Computed values

Ba2RhO4 (I4/mmm), (001) surface, ending in O over Ba by r2SCAN -> work function φ 2.60 eV